initially bare TiN(100), then modified (N replaced by O: 2.8 per nm²), recoil ejection of Ti from the surface, kick along the outward normal to the Ti atom, which has 3 Ti-N and 2 Ti-O bonds to the surface and lies 0.22 Å below the highest atom, 0.71 nm² cell at 0 K, one trajectory after a recoil of 8.224 eV / r2SCAN molecular dynamics / m(Ti) within the atomic spheres at t = 108.16 fs: 2.48 Bohr magnetons / m(Ti) within the atomic spheres at t = 136.23 fs: 2.51 Bohr magnetons / m(Ti) within the atomic spheres at t = 167.1 fs: 2.52 Bohr magnetons